Relaxed structures from a DFT study of the etch step (*O)SiF3 + HF(g) + HF(g) → *OH + HF(g) + SiF4(g) (HF breaking the last Si-O back bond, with a second HF as the proton's relay; once the site has reacted with 2 HF) on α-cristobalite SiO2(101) with 4.9 NH2 per nm²

They can include metastable forms, forms that only their symmetry keeps from distorting, and reference structures, such as a clean host or a free molecule. Many lattices were held, and may come from another functional. Learned potentials proposed many of the starting structures, and made any amorphous part.

A slab (3 F, 24 H, 7 N, 56 O and 32 Si atoms), relaxed in r2SCAN+rVV10 with the first 40 atoms held:
122
Lattice="12.8567 0 0 -2.0524 12.6918 0 0 0 27.5" pbc="T T F"
H 7.08 2.814 6
H 3.353 5.987 6
H -0.375 9.16 6
H 8.755 12.333 6
H 1.73 0.184 6.474
H 10.859 3.357 6.474
H 7.132 6.53 6.474
H 3.405 9.703 6.474
O 5.86 1.102 7.332
O 2.133 4.275 7.332
O 11.262 7.448 7.332
O 7.535 10.621 7.332
Si 6.589 2.542 7.355
Si 2.862 5.715 7.355
Si -0.866 8.888 7.355
Si 8.264 12.061 7.355
Si 2.254 0.295 7.843
O 9.267 0.518 7.773
Si 11.383 3.467 7.843
O 5.539 3.691 7.773
Si 7.656 6.64 7.843
O 1.812 6.864 7.773
Si 3.929 9.813 7.843
O 10.941 10.037 7.773
O 0 2.816 7.898
O 9.129 5.989 7.898
O 5.402 9.162 7.898
O 1.675 12.335 7.898
Si 5.232 0.017 8.345
O 2.383 1.84 8.29
Si 1.505 3.19 8.345
O 11.512 5.013 8.29
Si 10.634 6.363 8.345
O 7.785 8.186 8.29
Si 6.907 9.536 8.345
O 4.058 11.358 8.29
O 7.806 2.577 8.414
O 4.078 5.75 8.414
O 0.351 8.923 8.414
O 9.481 12.096 8.414
Si 9.103 1.722 8.841
Si 1.648 8.065 8.848
O 10.409 2.672 8.871
Si 5.376 4.893 8.852
O 6.684 5.842 8.867
O 2.955 9.016 8.868
Si 10.779 11.238 8.854
O -0.775 12.194 8.865
O 5.282 0.629 9.844
O 1.547 3.845 9.816
O 10.678 7.001 9.823
O 6.922 10.165 9.831
O 8.892 1.144 10.34
O 5.167 4.315 10.346
O 1.426 7.484 10.339
O 10.582 10.673 10.356
O 1.681 11.656 11.185
Si 4.538 0.373 11.251
O 0.212 2.172 11.32
Si 0.955 3.61 11.292
O 9.282 5.367 11.324
Si 10.072 6.781 11.297
O 5.696 8.319 11.265
Si 6.302 9.824 11.286
O 3.502 1.591 11.521
O -0.091 4.789 11.635
O 9.06 7.99 11.63
O 5.059 10.765 11.692
Si 9.533 1.353 11.799
Si 2.014 7.648 11.837
H 5.128 11.721 11.812
O 10.989 0.685 11.895
O 7.235 3.801 11.93
Si 5.739 4.404 11.857
O 3.489 7.003 11.923
Si -1.732 10.834 11.873
O -0.283 10.144 12.04
O 9.619 2.896 12.268
O 2.118 9.205 12.267
Si 1.257 10.574 12.321
O -1.576 12.39 12.303
Si 12.496 1.083 12.367
O 2.154 3.65 12.376
Si 8.732 4.26 12.366
O 5.802 5.926 12.399
O 11.268 6.788 12.384
Si 5.017 7.34 12.359
O 7.495 9.949 12.375
O 5.643 0.331 12.458
Si 3.406 2.676 12.734
O 8.556 0.542 12.832
O 4.774 3.537 12.825
Si -0.284 5.915 12.794
Si 8.813 9.102 12.792
O 1.033 6.862 12.863
O 10.096 10.091 12.879
H 3.278 12.421 13.162
N 1.608 11.317 13.821
N -0.213 1.742 13.932
N 8.905 4.897 13.937
N 5.189 8.069 13.899
H -0.394 2.738 14.05
H 4.891 9.036 13.965
H 1.197 12.225 14.031
H 8.736 5.894 14.058
N 3.133 1.893 14.225
Si 8.072 0.653 14.336
N -0.542 5.169 14.304
N 8.564 8.34 14.296
H 2.158 1.844 14.508
F 7.316 1.999 14.648
H 11.341 5.073 14.576
H 7.591 8.258 14.575
H 12.246 1.226 14.706
H 8.484 4.382 14.699
H 4.835 7.554 14.694
H 1.644 10.743 14.651
F 5.085 12.146 14.73
H 3.732 2.127 15.002
H 0.037 5.432 15.087
H 9.154 8.588 15.076
F 9.299 0.616 15.328

A slab (5 F, 26 H, 7 N, 56 O and 32 Si atoms), relaxed in r2SCAN+rVV10 with the first 40 atoms held:
126
Lattice="12.8567 0 0 -2.0524 12.6918 0 0 0 27.5" pbc="T T F"
H 7.08 2.814 6
H 3.353 5.987 6
H -0.375 9.16 6
H 8.755 12.333 6
H 1.73 0.184 6.474
H 10.859 3.357 6.474
H 7.132 6.53 6.474
H 3.405 9.703 6.474
O 5.86 1.102 7.332
O 2.133 4.275 7.332
O 11.262 7.448 7.332
O 7.535 10.621 7.332
Si 6.589 2.542 7.355
Si 2.862 5.715 7.355
Si -0.866 8.888 7.355
Si 8.264 12.061 7.355
Si 2.254 0.295 7.843
O 9.267 0.518 7.773
Si 11.383 3.467 7.843
O 5.539 3.691 7.773
Si 7.656 6.64 7.843
O 1.812 6.864 7.773
Si 3.929 9.813 7.843
O 10.941 10.037 7.773
O 0 2.816 7.898
O 9.129 5.989 7.898
O 5.402 9.162 7.898
O 1.675 12.335 7.898
Si 5.232 0.017 8.345
O 2.383 1.84 8.29
Si 1.505 3.19 8.345
O 11.512 5.013 8.29
Si 10.634 6.363 8.345
O 7.785 8.186 8.29
Si 6.907 9.536 8.345
O 4.058 11.358 8.29
O 7.806 2.577 8.414
O 4.078 5.75 8.414
O 0.351 8.923 8.414
O 9.481 12.096 8.414
Si 9.102 1.719 8.849
O 10.409 2.67 8.872
Si 5.376 4.894 8.85
O 6.684 5.843 8.866
Si 1.649 8.065 8.854
O 2.956 9.018 8.865
Si 10.78 11.238 8.852
O -0.772 12.193 8.868
O 5.247 0.656 9.822
O 1.547 3.842 9.817
O 10.697 6.999 9.82
O 6.933 10.165 9.84
O 5.172 4.32 10.348
O 10.573 10.67 10.349
O 8.888 1.145 10.355
O 1.447 7.496 10.351
Si 4.636 0.45 11.302
O 0.241 2.149 11.322
Si 0.96 3.597 11.295
O 9.271 5.347 11.285
Si 10.081 6.747 11.28
O 5.715 8.348 11.291
Si 6.337 9.838 11.304
O 1.947 11.675 11.425
O 3.52 1.595 11.572
O -0.106 4.76 11.638
O 9.05 7.953 11.595
Si 9.557 1.359 11.808
Si -1.661 10.821 11.838
O 5.16 10.811 11.799
O 11.006 0.677 11.875
O 7.233 3.773 11.923
Si 5.747 4.423 11.855
O 3.515 7.007 11.927
Si 2.03 7.642 11.857
O -0.182 10.193 11.892
H 5.216 11.765 11.947
O 9.643 2.908 12.246
O 2.136 9.177 12.342
O -1.571 12.366 12.306
O 5.858 0.624 12.376
Si 12.513 1.064 12.37
H 6.27 1.499 12.357
O 2.158 3.661 12.38
Si 8.736 4.255 12.353
O 5.84 5.942 12.386
O 11.261 6.76 12.38
Si 5.036 7.351 12.383
O 7.588 9.955 12.384
Si 1.314 10.571 12.433
Si 3.406 2.698 12.77
O 4.791 3.549 12.826
Si -0.282 5.892 12.796
Si 8.919 9.043 12.778
O 10.212 10.008 12.848
O 8.599 0.592 12.897
O 1.04 6.828 12.852
H 7.41 10.78 13.627
N -0.212 1.721 13.932
N 8.906 4.913 13.909
N 5.245 8.066 13.911
H 8.794 5.918 14.03
N 1.393 11.192 13.995
H -0.387 2.717 14.053
H 4.867 8.994 14.061
H 1.33 12.189 14.169
N 3.161 1.953 14.274
N -0.536 5.161 14.311
N 8.657 8.302 14.282
Si 8.174 0.86 14.416
F 7.369 2.223 14.489
F 7.445 11.213 14.509
H 2.197 1.839 14.571
H 11.349 5.054 14.586
H 7.685 8.199 14.563
H 12.253 1.205 14.709
H 8.493 4.417 14.687
H 5.124 7.516 14.75
H 1.196 10.643 14.815
H 3.778 2.16 15.044
F 5.176 12.458 15.004
H 0.04 5.431 15.093
H 9.205 8.617 15.07
F 9.412 1.09 15.359
H 6.9 10.211 15.702
F 6.64 9.568 16.337

A slab (5 F, 26 H, 7 N, 56 O and 32 Si atoms), relaxed in r2SCAN+rVV10 with the first 40 atoms held:
126
Lattice="12.8567 0 0 -2.0524 12.6918 0 0 0 27.5" pbc="T T F"
H 7.08 2.814 6
H 3.353 5.987 6
H -0.375 9.16 6
H 8.755 12.333 6
H 1.73 0.184 6.474
H 10.859 3.357 6.474
H 7.132 6.53 6.474
H 3.405 9.703 6.474
O 5.86 1.102 7.332
O 2.133 4.275 7.332
O 11.262 7.448 7.332
O 7.535 10.621 7.332
Si 6.589 2.542 7.355
Si 2.862 5.715 7.355
Si -0.866 8.888 7.355
Si 8.264 12.061 7.355
Si 2.254 0.295 7.843
O 9.267 0.518 7.773
Si 11.383 3.467 7.843
O 5.539 3.691 7.773
Si 7.656 6.64 7.843
O 1.812 6.864 7.773
Si 3.929 9.813 7.843
O 10.941 10.037 7.773
O 0 2.816 7.898
O 9.129 5.989 7.898
O 5.402 9.162 7.898
O 1.675 12.335 7.898
Si 5.232 0.017 8.345
O 2.383 1.84 8.29
Si 1.505 3.19 8.345
O 11.512 5.013 8.29
Si 10.634 6.363 8.345
O 7.785 8.186 8.29
Si 6.907 9.536 8.345
O 4.058 11.358 8.29
O 7.806 2.577 8.414
O 4.078 5.75 8.414
O 0.351 8.923 8.414
O 9.481 12.096 8.414
Si 9.101 1.72 8.835
O 10.408 2.67 8.878
Si 5.375 4.892 8.855
O 6.684 5.842 8.866
Si 1.65 8.064 8.854
O 2.955 9.02 8.866
Si 10.781 11.236 8.851
O -0.775 12.195 8.866
O 5.256 0.666 9.818
O 1.592 3.878 9.798
O 10.659 6.99 9.832
O 6.9 10.193 9.821
O 8.906 1.114 10.342
O 1.465 7.485 10.35
O 10.582 10.652 10.342
O 5.189 4.315 10.356
Si 4.695 0.369 11.301
O 0.43 2.137 11.306
Si 1.088 3.61 11.301
Si 10.149 6.748 11.343
O 5.916 8.274 11.327
Si 6.395 9.817 11.31
O 1.958 11.606 11.315
O 9.418 5.302 11.403
O 11.193 0.687 11.64
Si 9.726 1.304 11.704
O 3.621 1.508 11.696
O -0.01 4.722 11.692
O 9.108 7.925 11.737
O 7.333 3.787 11.828
Si 5.831 4.382 11.842
O 3.615 7.023 11.827
Si 2.112 7.622 11.83
O -0.141 10.107 11.829
Si -1.6 10.784 11.812
O 5.146 10.661 11.851
H 4.948 11.61 11.931
O -1.43 12.335 12.245
O 5.972 0.345 12.318
Si 12.665 1.031 12.298
O 9.673 2.78 12.295
O 2.326 3.682 12.338
O 2.198 9.152 12.331
O 7.683 10.082 12.29
Si 8.809 4.174 12.389
O 5.882 5.887 12.422
O 11.403 6.785 12.361
Si 5.12 7.315 12.367
Si 1.345 10.529 12.368
H 6.304 1.149 12.741
Si 3.518 2.688 12.815
O 4.943 3.465 12.841
Si -0.177 5.89 12.817
Si 8.931 9.135 12.813
H 7.356 11.997 12.784
O 9.018 0.214 12.864
O 1.18 6.779 12.857
O 10.269 10.042 12.86
N -0.19 1.623 13.88
F 7.628 1.782 13.937
N 5.233 8.028 13.915
N 1.408 11.198 13.912
N 8.952 4.731 13.983
H 4.862 8.969 13.996
H 12.396 2.582 14.072
H 1.3 12.193 14.067
H 8.717 5.697 14.185
N -0.452 5.201 14.345
N 3.219 2.043 14.351
N 8.613 8.511 14.36
Si 8.469 0.507 14.558
H 12.434 0.997 14.643
H 2.256 1.912 14.634
H 11.441 5.111 14.644
H 7.631 8.363 14.574
H 8.667 4.119 14.735
H 4.919 7.477 14.704
H 1.175 10.666 14.735
F 7.326 11.828 14.89
H 3.83 2.241 15.127
H 0.162 5.416 15.114
H 9.085 8.95 15.139
F 5.12 12.535 15.185
F 9.411 1.435 15.447
H 8.872 11.854 15.36
F 9.796 11.897 15.539

A slab (5 F, 26 H, 7 N, 56 O and 32 Si atoms), relaxed in r2SCAN+rVV10 with the first 40 atoms held:
126
Lattice="12.8567 0 0 -2.0524 12.6918 0 0 0 27.5" pbc="T T F"
H 7.08 2.814 6
H 3.353 5.987 6
H -0.375 9.16 6
H 8.755 12.333 6
H 1.73 0.184 6.474
H 10.859 3.357 6.474
H 7.132 6.53 6.474
H 3.405 9.703 6.474
O 5.86 1.102 7.332
O 2.133 4.275 7.332
O 11.262 7.448 7.332
O 7.535 10.621 7.332
Si 6.589 2.542 7.355
Si 2.862 5.715 7.355
Si -0.866 8.888 7.355
Si 8.264 12.061 7.355
Si 2.254 0.295 7.843
O 9.267 0.518 7.773
Si 11.383 3.467 7.843
O 5.539 3.691 7.773
Si 7.656 6.64 7.843
O 1.812 6.864 7.773
Si 3.929 9.813 7.843
O 10.941 10.037 7.773
O 0 2.816 7.898
O 9.129 5.989 7.898
O 5.402 9.162 7.898
O 1.675 12.335 7.898
Si 5.232 0.017 8.345
O 2.383 1.84 8.29
Si 1.505 3.19 8.345
O 11.512 5.013 8.29
Si 10.634 6.363 8.345
O 7.785 8.186 8.29
Si 6.907 9.536 8.345
O 4.058 11.358 8.29
O 7.806 2.577 8.414
O 4.078 5.75 8.414
O 0.351 8.923 8.414
O 9.481 12.096 8.414
Si 9.103 1.719 8.845
O 10.409 2.673 8.874
Si 5.375 4.893 8.853
O 6.684 5.841 8.867
Si 1.648 8.065 8.852
O 2.955 9.018 8.867
Si 10.779 11.236 8.853
O -0.774 12.193 8.867
O 5.249 0.65 9.826
O 1.583 3.88 9.799
O 10.673 6.997 9.825
O 6.902 10.184 9.826
O 1.442 7.487 10.346
O 10.575 10.656 10.347
O 8.918 1.138 10.357
O 5.176 4.317 10.354
Si 4.655 0.365 11.299
O 0.421 2.116 11.287
Si 1.061 3.598 11.292
O 9.374 5.305 11.347
Si 10.122 6.744 11.316
O 5.842 8.282 11.304
Si 6.362 9.815 11.304
O 1.918 11.603 11.334
O 11.153 0.719 11.732
O 3.581 1.518 11.658
O -0.049 4.701 11.684
O 9.08 7.926 11.681
Si 9.671 1.316 11.77
Si 5.792 4.391 11.848
O 3.565 7.006 11.842
Si 2.068 7.617 11.834
O 5.115 10.684 11.814
Si -1.645 10.781 11.833
O 7.29 3.787 11.867
O -0.185 10.104 11.878
H 4.956 11.635 11.929
Si 12.647 1.046 12.315
O 9.621 2.816 12.327
O 2.287 3.679 12.343
O 2.157 9.145 12.342
O 7.623 10.035 12.32
O -1.48 12.328 12.28
O 5.903 0.358 12.357
Si 8.776 4.213 12.379
O 5.845 5.898 12.422
O 11.352 6.761 12.362
Si 5.073 7.32 12.358
Si 1.309 10.526 12.39
H 6.294 1.199 12.623
Si 3.481 2.677 12.799
O 4.896 3.472 12.838
Si -0.221 5.87 12.808
O 1.126 6.773 12.85
Si 8.888 9.096 12.797
H 7.073 12.098 12.836
O 8.876 0.348 12.899
O 10.213 10.026 12.866
N -0.1 1.692 13.882
N 8.919 4.85 13.945
N 5.189 8.044 13.903
N 1.397 11.198 13.935
H -0.34 2.673 14.014
H 4.816 8.986 13.966
H 8.782 5.848 14.084
H 1.316 12.198 14.079
F 7.425 1.84 14.157
N 3.196 1.987 14.321
N -0.487 5.174 14.336
N 8.583 8.372 14.308
H 7.597 8.17 14.464
H 12.369 1.148 14.642
H 2.222 1.842 14.568
H 11.402 5.068 14.62
H 8.549 4.332 14.73
H 4.858 7.503 14.692
H 1.109 10.681 14.751
Si 8.417 0.818 14.868
F 6.132 11.921 14.896
F 9.92 1.291 14.969
H 3.748 2.276 15.115
H 0.098 5.441 15.113
H 8.952 8.858 15.116
H 7.573 11.06 15.594
F 8.455 10.991 15.884
F 7.945 1.098 16.367

A slab (5 F, 26 H, 7 N, 56 O and 32 Si atoms), relaxed in r2SCAN+rVV10 with the first 40 atoms held:
126
Lattice="12.8567 0 0 -2.0524 12.6918 0 0 0 27.5" pbc="T T F"
H 7.08 2.814 6
H 3.353 5.987 6
H -0.375 9.16 6
H 8.755 12.333 6
H 1.73 0.184 6.474
H 10.859 3.357 6.474
H 7.132 6.53 6.474
H 3.405 9.703 6.474
O 5.86 1.102 7.332
O 2.133 4.275 7.332
O 11.262 7.448 7.332
O 7.535 10.621 7.332
Si 6.589 2.542 7.355
Si 2.862 5.715 7.355
Si -0.866 8.888 7.355
Si 8.264 12.061 7.355
Si 2.254 0.295 7.843
O 9.267 0.518 7.773
Si 11.383 3.467 7.843
O 5.539 3.691 7.773
Si 7.656 6.64 7.843
O 1.812 6.864 7.773
Si 3.929 9.813 7.843
O 10.941 10.037 7.773
O 0 2.816 7.898
O 9.129 5.989 7.898
O 5.402 9.162 7.898
O 1.675 12.335 7.898
Si 5.232 0.017 8.345
O 2.383 1.84 8.29
Si 1.505 3.19 8.345
O 11.512 5.013 8.29
Si 10.634 6.363 8.345
O 7.785 8.186 8.29
Si 6.907 9.536 8.345
O 4.058 11.358 8.29
O 7.806 2.577 8.414
O 4.078 5.75 8.414
O 0.351 8.923 8.414
O 9.481 12.096 8.414
Si 5.376 4.893 8.849
Si 10.781 11.24 8.845
Si 9.101 1.714 8.856
O 10.406 2.673 8.87
O 6.684 5.843 8.868
Si 1.651 8.065 8.852
O 2.955 9.019 8.867
O -0.773 12.195 8.868
O 5.265 0.661 9.821
O 1.582 3.85 9.813
O 10.628 6.991 9.842
O 6.889 10.21 9.806
O 5.18 4.315 10.349
O 1.466 7.479 10.347
O 10.597 10.642 10.333
O 8.905 1.125 10.354
Si 4.706 0.377 11.307
O 0.394 2.082 11.309
Si 1.057 3.551 11.302
O 9.403 5.227 11.337
Si 10.139 6.668 11.346
O 5.849 8.285 11.259
Si 6.379 9.821 11.285
O 2.005 11.6 11.362
O 11.137 0.629 11.725
O 3.592 1.505 11.651
O -0.038 4.666 11.696
Si 9.634 1.201 11.799
Si 5.809 4.379 11.836
O 3.604 6.98 11.85
Si 2.107 7.595 11.831
O -0.111 10.115 11.82
O 5.146 10.682 11.843
Si -1.581 10.768 11.797
O 7.293 3.732 11.853
O 9.082 7.777 11.879
H 5.192 11.619 12.094
O 7.69 9.987 12.225
Si 12.608 0.993 12.314
O 9.66 2.745 12.306
Si 8.801 4.112 12.346
Si 5.121 7.313 12.328
O 2.199 9.12 12.348
O -1.46 12.304 12.282
O 5.929 0.44 12.379
O 2.275 3.635 12.363
O 5.908 5.894 12.395
O 11.391 6.716 12.362
Si 1.372 10.514 12.383
H 6.414 1.267 12.472
Si 3.497 2.657 12.795
O 4.885 3.5 12.833
Si -0.178 5.839 12.813
O 1.168 6.741 12.843
Si 8.931 9.122 12.77
O 10.313 9.947 12.814
O 8.799 0.301 12.872
H 7.26 12.322 13.361
N -0.187 1.621 13.896
N 8.919 4.743 13.934
N 5.272 8.052 13.87
H 4.918 9.004 13.91
N 1.42 11.165 13.94
H -0.422 2.601 14.032
H 8.43 5.616 14.091
H 1.358 12.166 14.089
N 3.242 1.962 14.327
N -0.45 5.178 14.355
N 8.49 8.891 14.431
F 6.992 1.995 14.47
H 7.568 8.465 14.542
H 12.265 1.062 14.637
H 2.273 1.801 14.582
H 8.698 4.102 14.686
H 11.442 5.09 14.652
H 4.896 7.536 14.657
H 8.255 10.444 14.743
H 1.108 10.646 14.744
F 8.111 11.426 14.801
F 5.196 12.138 15.025
H 3.779 2.298 15.113
H 0.169 5.383 15.121
H 9.161 8.459 15.054
Si 7.531 0.91 15.466
F 9.046 1.196 15.724
F 6.77 1.144 16.82

A slab (5 F, 26 H, 7 N, 56 O and 32 Si atoms), relaxed in r2SCAN+rVV10 with the first 40 atoms held:
126
Lattice="12.8567 0 0 -2.0524 12.6918 0 0 0 27.5" pbc="T T F"
H 7.08 2.814 6
H 3.353 5.987 6
H -0.375 9.16 6
H 8.755 12.333 6
H 1.73 0.184 6.474
H 10.859 3.357 6.474
H 7.132 6.53 6.474
H 3.405 9.703 6.474
O 5.86 1.102 7.332
O 2.133 4.275 7.332
O 11.262 7.448 7.332
O 7.535 10.621 7.332
Si 6.589 2.542 7.355
Si 2.862 5.715 7.355
Si -0.866 8.888 7.355
Si 8.264 12.061 7.355
Si 2.254 0.295 7.843
O 9.267 0.518 7.773
Si 11.383 3.467 7.843
O 5.539 3.691 7.773
Si 7.656 6.64 7.843
O 1.812 6.864 7.773
Si 3.929 9.813 7.843
O 10.941 10.037 7.773
O 0 2.816 7.898
O 9.129 5.989 7.898
O 5.402 9.162 7.898
O 1.675 12.335 7.898
Si 5.232 0.017 8.345
O 2.383 1.84 8.29
Si 1.505 3.19 8.345
O 11.512 5.013 8.29
Si 10.634 6.363 8.345
O 7.785 8.186 8.29
Si 6.907 9.536 8.345
O 4.058 11.358 8.29
O 7.806 2.577 8.414
O 4.078 5.75 8.414
O 0.351 8.923 8.414
O 9.481 12.096 8.414
Si 10.777 11.244 8.843
Si 9.097 1.714 8.862
O 10.407 2.666 8.867
Si 5.375 4.889 8.861
O 6.682 5.841 8.867
Si 1.651 8.069 8.856
O 2.955 9.022 8.869
O -0.765 12.186 8.87
O 5.303 0.672 9.808
O 1.542 3.831 9.822
O 10.655 6.991 9.829
O 6.986 10.162 9.821
O 10.564 10.692 10.346
O 8.855 1.127 10.353
O 5.15 4.331 10.366
O 1.444 7.576 10.389
Si 4.836 0.465 11.322
O 0.104 2.192 11.282
Si 0.921 3.586 11.287
Si 10.058 6.768 11.31
O 5.724 8.335 11.275
Si 6.356 9.828 11.267
O 9.276 5.353 11.364
O 2.083 11.682 11.425
H 5.272 11.756 11.487
O -0.069 4.808 11.643
O 5.108 10.808 11.562
O 3.688 1.537 11.669
O 9.049 7.976 11.66
Si -1.755 10.91 11.848
O 10.914 0.665 11.931
Si 9.426 1.299 11.866
Si 5.708 4.432 11.888
Si 2.01 7.681 11.903
O -0.23 10.332 11.934
O 7.197 3.825 11.959
O 3.497 7.092 11.99
O 6.15 0.593 12.235
O 9.557 2.862 12.266
Si 1.29 10.623 12.303
O -1.618 12.451 12.304
Si 12.406 1.128 12.377
O 2.127 3.557 12.362
Si 8.71 4.236 12.399
O 5.779 5.955 12.419
O 11.281 6.807 12.368
Si 5.046 7.392 12.4
O 2.062 9.233 12.446
O 7.537 9.968 12.36
Si 3.403 2.669 12.804
Si -0.293 5.92 12.806
Si 8.845 9.117 12.805
O 8.526 0.45 12.917
O 4.729 3.599 12.879
O 1.028 6.867 12.895
O 10.165 10.071 12.853
Si 6.927 0.471 13.689
N -0.261 1.816 13.913
N 5.268 8.134 13.918
N 1.237 11.474 13.934
H 0.768 12.406 13.855
H 7.436 12.352 13.861
N 8.914 4.853 13.973
H 5.149 9.138 13.995
H 12.34 2.788 14.064
H 8.724 5.84 14.131
N 3 1.882 14.264
N -0.579 5.181 14.31
N 8.632 8.401 14.334
F 5.228 11.734 14.35
H 2.179 11.752 14.28
F 5.412 0.377 14.503
F 7.268 1.827 14.477
F 8.011 11.94 14.541
H 2.082 2.102 14.635
H 11.296 5.073 14.554
H 7.657 8.286 14.598
H 12.409 1.243 14.726
H 8.545 4.296 14.734
H 4.915 7.675 14.746
H 0.747 10.956 14.662
H 3.708 1.777 14.977
H 9.523 11.847 14.964
H -0.028 5.451 15.111
H 9.157 8.792 15.104
F 10.403 11.865 15.322

A slab (5 F, 26 H, 7 N, 56 O and 32 Si atoms), relaxed in r2SCAN+rVV10 with the first 40 atoms held:
126
Lattice="12.8567 0 0 -2.0524 12.6918 0 0 0 27.5" pbc="T T F"
H 7.08 2.814 6
H 3.353 5.987 6
H -0.375 9.16 6
H 8.755 12.333 6
H 1.73 0.184 6.474
H 10.859 3.357 6.474
H 7.132 6.53 6.474
H 3.405 9.703 6.474
O 5.86 1.102 7.332
O 2.133 4.275 7.332
O 11.262 7.448 7.332
O 7.535 10.621 7.332
Si 6.589 2.542 7.355
Si 2.862 5.715 7.355
Si -0.866 8.888 7.355
Si 8.264 12.061 7.355
Si 2.254 0.295 7.843
O 9.267 0.518 7.773
Si 11.383 3.467 7.843
O 5.539 3.691 7.773
Si 7.656 6.64 7.843
O 1.812 6.864 7.773
Si 3.929 9.813 7.843
O 10.941 10.037 7.773
O 0 2.816 7.898
O 9.129 5.989 7.898
O 5.402 9.162 7.898
O 1.675 12.335 7.898
Si 5.232 0.017 8.345
O 2.383 1.84 8.29
Si 1.505 3.19 8.345
O 11.512 5.013 8.29
Si 10.634 6.363 8.345
O 7.785 8.186 8.29
Si 6.907 9.536 8.345
O 4.058 11.358 8.29
O 7.806 2.577 8.414
O 4.078 5.75 8.414
O 0.351 8.923 8.414
O 9.481 12.096 8.414
Si 10.777 11.243 8.846
Si 9.097 1.714 8.862
O 10.407 2.666 8.867
Si 5.375 4.889 8.862
O 6.682 5.84 8.867
Si 1.651 8.068 8.855
O 2.954 9.023 8.869
O -0.765 12.185 8.87
O 5.292 0.685 9.803
O 1.545 3.828 9.822
O 10.663 6.99 9.829
O 6.973 10.166 9.82
O 8.856 1.126 10.352
O 5.149 4.328 10.366
O 1.443 7.57 10.386
O 10.569 10.699 10.354
Si 4.848 0.436 11.317
O 0.142 2.154 11.28
Si 0.94 3.559 11.291
Si 10.08 6.748 11.313
O 5.773 8.29 11.266
Si 6.376 9.795 11.271
O 9.302 5.332 11.355
O 2.117 11.64 11.387
O 5.11 10.736 11.616
H 5.235 11.692 11.556
O 3.691 1.474 11.723
O -0.061 4.766 11.666
O 9.068 7.948 11.679
O 10.928 0.657 11.911
Si 9.44 1.29 11.859
O 7.213 3.812 11.931
Si 5.719 4.409 11.885
Si 2.025 7.659 11.894
O -0.211 10.334 11.929
Si -1.743 10.897 11.857
O 3.518 7.083 11.957
O 6.178 0.545 12.21
O 9.569 2.85 12.27
O 7.571 9.948 12.342
Si 1.316 10.603 12.286
Si 12.413 1.115 12.384
O 2.156 3.536 12.354
Si 8.721 4.224 12.39
O 5.78 5.924 12.438
O 11.308 6.783 12.366
Si 5.064 7.368 12.39
O -1.622 12.428 12.351
O 2.071 9.207 12.45
Si 3.418 2.643 12.825
Si -0.272 5.895 12.815
Si 8.868 9.097 12.815
O 8.541 0.442 12.917
O 4.757 3.554 12.873
O 1.059 6.831 12.888
O 10.201 10.035 12.866
Si 6.939 0.499 13.677
H 7.405 12.314 13.818
H 0.799 12.392 13.84
N -0.275 1.822 13.911
N 5.271 8.122 13.904
N 1.294 11.476 13.909
H 12.34 2.802 14.037
N 8.908 4.848 13.962
H 5.139 9.125 13.973
H 8.728 5.837 14.117
H 2.237 11.782 14.229
N 2.995 1.901 14.301
N -0.558 5.182 14.329
N 8.635 8.385 14.344
F 7.279 1.883 14.414
F 5.226 11.786 14.392
F 8.006 11.818 14.425
F 5.416 0.444 14.477
H 11.322 5.084 14.591
H 7.654 8.258 14.579
H 12.368 1.274 14.737
H 2.073 2.128 14.657
H 8.532 4.297 14.724
H 4.92 7.664 14.733
H 0.846 10.95 14.659
H 3.694 1.802 15.024
H 0.02 5.418 15.121
H 9.12 8.807 15.124
H 9.154 12.206 15.354
F 9.916 12.408 15.891
